[MACE-MPA-0 (machine-learned potential)] palmierite-type Ba3Nb2O8 (R-3m), Zr substituting for Ba (4-fold site), 1 in 6: substitution energy = 3.58 eV